{"compound": "hydroxylated (-111) surface of monoclinic ZrO2, with 4.5 bridging OH groups per nm²", "system": "reaction O-H* + Hf(MeCp)2Me2 → O-Hf(MeCp)2Me* + CH4 (Hf(MeCp)2Me2 = dimethylbis(methylcyclopentadienyl)hafnium), 1.33 nm² surface unit cell, gas-phase pressure of 10 Pa", "method": "transition-state theory on HSE06-D3(BJ)//r2SCAN+rVV10", "remark": "r2SCAN+rVV10 missed its lab check on sticking probabilities; a lower path may exist", "log10(r_net / s⁻¹) per site at 150 °C, competing reactions neglected": 4.1, "log10(r_net / s⁻¹) per site at 250 °C, competing reactions neglected": 4.1, "log10(r_net / s⁻¹) per site at 350 °C, competing reactions neglected": 4.0, "log10(r_net / s⁻¹) per site at 450 °C, competing reactions neglected": 3.7}
{"compound": "a-InGaZnO4", "system": "O atom (bonded to 2 In, 1 Ga and 1 Zn; 3.98 Å from the defect) at interstitial H (charge +1; as a hydroxyl; nearest metals Zn at 2.2 Å, In at 2.6 Å, Ga at 2.7 Å, In at 2.8 Å and Ga at 2.9 Å)", "method": "DFT (r2SCAN)", "remark": "such values missed their lab check; a learned potential made the glass", "¹⁷O quadrupolar coupling constant C_Q [MHz]": 3.05, "quadrupolar asymmetry": 0.77}
{"compound": "a-In–Ga–Zn–O with cation ratio In:Ga:Zn = 1:1:2", "system": "defect-free", "method": "r2SCAN ΔSCF", "remark": "such values missed their lab check; a learned potential made the glass", "change in the mean binding-energy difference O 1s less Ga 2p (relative to crystalline β-Ga2O3, mean over 6 quenched samples) [eV]": -0.23, "change in the mean binding-energy difference O 1s less Ga 2p (relative to crystalline β-Ga2O3, lowest of 6 quenched samples) [eV]": -0.34, "change in the mean binding-energy difference O 1s less Ga 2p (relative to crystalline β-Ga2O3, highest of 6 quenched samples) [eV]": -0.09, "1 × standard deviation of the change in the average binding-energy difference, O 1s minus Ga 2p, over 6 melt-quenched models [eV]": 0.08, "change in the mean binding-energy difference O 1s less In 3d (relative to crystalline In2O3, mean over 6 quenched samples) [eV]": 0.15, "change in the mean binding-energy difference O 1s less In 3d (relative to crystalline In2O3, lowest of 6 quenched samples) [eV]": 0.10}
{"compound": "gas-phase dissociative electron attachment e⁻ + HfCp2(OMe) → HfCp2⁻ + OCH3", "method": "B2GP-PLYP-D3(BJ)//ωB97X-D3(BJ)", "remark": "not checked against measurements", "minimum energy thermochemically required for the reaction at 0 K [eV]": 4.95}
{"compound": "reaction Ir(Cp)* + H* → Ir* + CpH* on Al/Ir-terminated IrAl(110)", "method": "harmonic transition-state theory on optB88-vdW//rev-vdW-DF2", "remark": "the same calculation in rev-vdW-DF2 missed its lab check on barriers; only an estimate, as no saddle converged", "log₁₀(k1/s⁻¹), forward step, per site with θ = 1 for each adsorbed reactant, T = 200 °C": -18.3, "log₁₀(k1/s⁻¹), forward step, per site with θ = 1 for each adsorbed reactant, T = 300 °C": -13.2, "log₁₀(k1/s⁻¹), forward step, per site with θ = 1 for each adsorbed reactant, T = 400 °C": -9.7, "log10 of the reverse reaction rate per site in s⁻¹ at unit coverages and 300 °C": -2.2}
{"compound": "hydrolytic Si–N scission by liquid H2O in a SiH(OH)2-NHSiH3 cluster representing silicon nitride", "system": "extra explicit H2O: 3, medium: pure water, path: associative, not the lowest found", "method": "ωB97M-V/C-PCM//B3LYP-D4", "remark": "this method missed its lab check; ωB97M-V's Si-N barriers are far below those from measured etch rates", "effective activation Gibbs energy at 25 °C (maximum rise above the lowest preceding minimum, reactants included) [kJ mol⁻¹]": 86.2}
{"compound": "a-In–Ga–Zn–O with cation ratio In:Ga:Zn = 5:1:6", "system": "Zn atom (bonded to 4 O; 2.96 Å from the defect) at an O vacancy (charge +2; the missing O was bonded to 1 In, 1 Ga and 2 Zn; nearest metals Zn at 2.0 Å, Ga at 2.1 Å, In at 2.3 Å, Zn at 2.8 Å and Zn at 3.0 Å)", "method": "LAK on r2SCAN geometries", "remark": "such values missed their lab check; a learned potential made the glass", "nuclear quadrupole coupling constant C_Q of ⁶⁷Zn [MHz]": 21.1}
{"compound": "amorphous Ga2O3", "system": "Ga atom (bonded to 5 O; to 4 O without the defect; 3.58 Å from the defect) at interstitial H (charge -1; as H on metal; nearest metals Ga at 1.5 Å, Ga at 2.9 Å, Ga at 2.9 Å, Ga at 3.0 Å and Ga at 3.0 Å)", "method": "HSE06 on r2SCAN geometries", "remark": "such values missed their lab check; a learned potential made the glass; usually not the lowest form at this charge; includes a lasting rearrangement of the glass; the sign means little, as η is near 1", "NQCC C_Q for Ga-71 [MHz]": 18.1}
{"compound": "unpassivated silicon (100) in the p(2×2) tilted-dimer structure", "system": "C atom (bonded to 2 C and N) of intact adsorbed aniline, areal coverage of 0.85 per square nanometer", "method": "r2SCAN ΔSCF on r2SCAN+rVV10 geometries", "remark": "not checked against measurements", "initial-state part of the C 1s shift (relative to C bonded to N and 2 C in gaseous aniline) [eV]": 1.80}
{"compound": "gaseous Mo(iPrCp)2⁺", "system": "quartet, cation of: bis(isopropylcyclopentadienyl)molybdenum", "method": "r2SCAN-D4//ωB97X-D3(BJ)", "electronic energy difference E(doublet) − E(quartet) [eV]": 0.24}
{"compound": "reaction 7 AlH3(N(CH3)3)(g) + Ti(CH3)Cl3(g) → Al3Ti(s) + AlH2(CH3)(g) + 3 AlH2Cl(g) + 7 N(CH3)3(g) + 13/2 H2(g)", "method": "RPBE//rev-vdW-DF2", "remark": "this method missed its lab check, putting depositions too far uphill", "reaction energy from total electronic energies [eV]": 0.75, "Gibbs reaction energy at 200 °C, all gases at 1 bar each [eV]": -5.73, "Gibbs reaction energy at 300 °C, all gases at 1 bar each [eV]": -6.96, "Gibbs reaction energy at 400 °C, all gases at 1 bar each [eV]": -8.19}
{"compound": "pristine Ru(0001)", "system": "C atom (in CH3; bonded to 3 H, and to 3 Ru of the surface) of reacted SiMe3F (split into C2H6FSi (on Ru) and CH3 (on Ru)), areal coverage of 0.99 per square nanometer", "method": "PBEsol ΔSCF on r2SCAN+rVV10 geometries", "remark": "its lab check passed, but had no case like this; other products may be lower", "C 1s core-level binding energy relative to EF (calibrated against one experimental peak) [eV]": 284.66}
{"compound": "gas-phase reaction Pd(dmae)2 → Pd(dmae) + dmae", "system": "dmae: 2-dimethylaminoethoxo", "method": "ωB97M-V//PBE0-D3(BJ)", "remark": "not checked against measurements; unsure, as CCSD(T) disagrees", "bond dissociation enthalpy, ΔH_298 [kJ mol⁻¹]": 391.2, "reaction free energy at 298 K and 1 bar [kJ mol⁻¹]": 317, "reaction free energy at 500 K and 1 bar [kJ mol⁻¹]": 266, "reaction free energy at 700 K and 1 bar [kJ mol⁻¹]": 215}
{"compound": "elementary step cyclo[CCH2CH(O)CHCHCH]* → cyclo[CCHCH(O)CHCHCH]* + H* on the Mo(110) surface", "method": "rev-vdW-DF2", "remark": "this method missed its lab check", "activation energy from the adsorbed reactant [eV]": 0.46}
{"compound": "Mo1 Si2", "space_group": "I4/mmm", "system": "freestanding 0.63-nm-diameter nanowire oriented along the [001] direction, wire stoichiometry Mo6Si12, 18 atoms in the 1D unit cell, temperature 300 K, axial current flow", "method": "RPBE on rescaled r2SCAN geometries", "remark": "not checked against measurements", "ballistic electrical conductance for a chemical potential shift of -0.2 eV [G₀]": 3.26, "ballistic electrical conductance for a chemical potential shift of -0.1 eV [G₀]": 4.35, "ballistic electrical conductance for a chemical potential shift of +0.1 eV [G₀]": 2.81, "ballistic electrical conductance for a chemical potential shift of +0.2 eV [G₀]": 2.75}
{"compound": "θ-Al2O3", "space_group": "C2/m", "system": "N–vacancy complex (N_O–V_O), in the lowest-energy configuration along its migration path", "method": "hybrid DFT (HSE06)", "remark": "a rival form or path lies close; not checked against measurements", "relaxation volume in charge state +1 with the Fermi level at the valence band maximum [Å³]": 3.4, "Ω_rel for q = +1 with EF at the conduction-band minimum [Å³]": 10.6}
{"compound": "Lu1 Os2 Si2", "space_group": "I4/mmm", "system": "single-crystalline, (100) top surface, in-plane current with I ⟂ [010], specularity parameter p = 0 at all surfaces", "method": "r2SCAN + a Boltzmann size-effect model", "remark": "not checked against measurements; its bulk resistivity comes from a calculation that missed its lab check", "film resistivity ρ at t = 5 nm, T = 295 K [μΩ·cm]": 24.9, "film resistivity ρ at t = 10 nm, T = 295 K [μΩ·cm]": 21.1, "film resistivity ρ at t = 20 nm, T = 295 K [μΩ·cm]": 19.1}
{"compound": "gaseous MoO(OSiH2OSiH2OH)(OH)Br2", "method": "ωB97X-D3(BJ)", "μ_tot [D]": 4.05}
{"compound": "iPrOH adsorbed on β-Si3N4(0001) with 6.0 OH and 6.0 NH per nm²", "system": "molecularly adsorbed at 0.67 per nm²", "method": "r2SCAN+rVV10", "remark": "the surface is metastable, as it has a lower form", "distortion energy of the surface on adsorption [eV]": 0.34, "adsorbate distortion energy [eV]": 0.02, "interaction energy of adsorbate and substrate frozen in their adsorbed geometries [eV]": -1.21, "Ec^nl contribution to E_ads [eV]": -0.23}
{"compound": "wurtzite ZnO", "space_group": "P63mc", "system": "P on O's site, neutral, 1 unpaired electron, 1e20 defects/cm³", "method": "PBEsol (partly with r2SCAN force constants) + T-matrix and Boltzmann transport", "remark": "the same calculation in r2SCAN missed its lab check; leaves out scattering by the defect's spin or reorientation; the change in the bonds probably reaches beyond the atoms calculated; the longest shear waves are probably too slow; sensitive to a small gap between the defect's levels", "avg. phonon-defect relaxation rate 1/τ_def (f = 0.5 THz) [ns⁻¹]": 0.24, "avg. phonon-defect relaxation rate 1/τ_def (f = 1 THz) [ns⁻¹]": 3.2}
{"compound": "the reaction TaBr4* → TaBr3* + Br* on Si-terminated TaSi2(10-12)", "method": "harmonic transition-state theory on optB88-vdW//rev-vdW-DF2", "remark": "the same calculation in rev-vdW-DF2 missed its lab check on barriers; the surface itself rearranges", "log10 of the reverse reaction rate per site in s⁻¹ at unit coverages and 300 °C": 7.1}
{"compound": "cleavage by aqueous HF of the Si–N bond of Si(OH)2-NH in cyclic Si(OH)2NH(SiH2NH)3, a cluster model for silicon nitride", "system": "3 additional explicit water molecules, 1 M etchant, associative mechanism", "method": "ωB97M-V/C-PCM//B3LYP-D4", "remark": "this method missed its lab check; the change with temperature is unreliable; ωB97M-V's Si-N barriers are far below those from measured etch rates", "log10(k_Eyring/s⁻¹) per bond at 80 °C with 1 mol/L etchant": 3.7}
{"compound": "OH-terminated amorphous TiO2 (4.1 OH nm⁻²)", "system": "tetrakis(dimethylamido)molybdenum adsorbed, 1.46 nm² supercell", "method": "optB88-vdW//r2SCAN+rVV10", "remark": "not checked against measurements; an electron probably moves on adsorption; one patch of a glass that a learned potential made", "E_ads of the molecule (negative = bound) [eV]": -2.40}
{"compound": "fluorinated monoclinic HfO2(-111), with 18.3 F per nm²", "system": "surface Hf atom (bonded to 3 O and 4 F, and to O of the adsorbate; 2.2 Å below the adsorbate-free surface's top heavy atom) beside intact adsorbed RuO4, coverage 0.76 per nm²", "method": "PBEsol ΔSCF on r2SCAN+rVV10 geometries", "remark": "its lab check passed, but had no case like this; the surface is metastable, as it has a lower form; its calibration, in a metal, may not carry over; a bond of the surface opens; less sure for a transition metal in a compound", "Hf 4f7/2 BE (vs. E_vac of the adsorbate-free surface, one-point calibration to experiment) [eV]": 24.28}
{"compound": "Ga1 N1", "space_group": "F-43m", "system": "O substituting for N at an intrinsic stacking fault (ISF) on (111), charge state +1", "method": "DFT (r2SCAN)", "remark": "not checked against measurements", "dopant segregation energy at the site closest to the fault plane, taken from the side of the polar fault with the lower dopant energy, negative values meaning segregation is favored [eV]": 0.100, "dopant segregation energy at the most favorable site near the fault, taken from the side of the polar fault with the lower dopant energy, negative values meaning segregation is favored [eV]": -0.003}
{"compound": "aqueous reaction Si(NHSiH3)(OSiH3)(OH)-OSiH3 + H3O⁺ (acid hydrolysis of the Si-O bond, silicon oxynitride cluster model)", "system": "3 additional explicit water molecules, 1 M etchant, associative mechanism", "method": "ωB97M-V/SMD//B3LYP-D4", "remark": "this method missed its lab check", "gas-phase electronic term ΔE‡_gas of the Gibbs energy of activation at 25 °C [kJ mol⁻¹]": -76.3, "solvation contribution to the Gibbs free energy of activation (implicit solvent, 25 °C) [kJ mol⁻¹]": 57.3, "ZPE contribution to ΔG‡ at 25 °C [kJ mol⁻¹]": 15.1, "thermal enthalpy component of the free energy barrier at 25 °C [kJ mol⁻¹]": -3.9, "entropic contribution (−TΔS‡) to the Gibbs free energy of activation at 25 °C [kJ mol⁻¹]": 63.0}
{"compound": "hydrogen interstitial defect in a-In-Zn-O, In/Zn = 5/1", "system": "174-atom supercell, sample 6", "method": "DD-PBE0 + transition-state theory with r2SCAN prefactors", "remark": "a learned potential made the glass; the activation energy is too high, to judge by measurements", "log₁₀ Dq (cm² s⁻¹), q = +1, at 100 °C": -18.3, "log₁₀ Dq (cm² s⁻¹), q = +1, at 200 °C": -14.7, "log₁₀ Dq (cm² s⁻¹), q = +1, at 300 °C": -12.3, "log₁₀ Dq (cm² s⁻¹), q = +1, at 400 °C": -10.6}
{"compound": "3C-SiC", "space_group": "F-43m", "system": "interstitial B, with the pure elements as reservoirs", "method": "rev-vdW-DF2 with HSE06 band edges", "remark": "a lower state may be missing; an unsure finite-size correction; not checked against measurements", "formation energy with the Fermi level at midgap [eV]": 4.41, "most stable charge state with the Fermi level at midgap [e]": 3}
{"compound": "hydrogen interstitial defect in a-In-W-O, In/W = 14/1", "system": "156-atom supercell, sample 1", "method": "HISS + transition-state theory with r2SCAN prefactors", "remark": "a learned potential made the glass; the activation energy is too high, to judge by measurements", "diffusion activation energy of the defect (charge state +1, 100–400 °C) [eV]": 1.48, "lg(D0 / cm² s⁻¹), charge state +1, Arrhenius fit over 100–400 °C": -1.6}
{"compound": "ionizing electron collision that splits a free OsCl molecule to give Cl + Os⁺ + 2e", "method": "CCSD(T)//ωB97X-D3(BJ)", "remark": "not checked against measurements; includes a large, rough spin-orbit shift", "minimum energy thermochemically required for the reaction at 0 K [eV]": 11.72}
{"compound": "α-quartz SiO2", "system": "P at the O position (P_O), spin state with total moment 1 μB for defect charge +4 and 0 μB for defect charge +3, metastable form of the defect at charge +3", "method": "hybrid DFT (HSE06)", "remark": "it has rearranged away from the named sites; one charge is never the lowest (negative U); a lower electronic state was found; an unsure charge correction; such values missed their lab check", "emission bandwidth at 0 K for electron capture by a center of charge +4 [eV]": 0.61, "emission FWHM at 0 K for hole capture in charge state +3 [eV]": 0.62}
{"compound": "polar o-HfO2 with 3.12% of the cations replaced by Mg and 1.56% of the O sites left vacant as compensation", "system": "biaxially strained (-1%) (001) film, single Hf31MgO63 SQS, coherent polarization reversal by exchange of the polar and nonpolar spacer layers", "method": "DFT (r2SCAN)", "remark": "the same calculation in r2SCAN+rVV10 missed its lab check; real films switch at far lower fields", "theoretical intrinsic coercivity from the steepest slope of the polarization-reversal path, forward [MV/cm]": 16.3, "intrinsic coercive field from the maximum slope of the switching path, backward [MV/cm]": 13.8}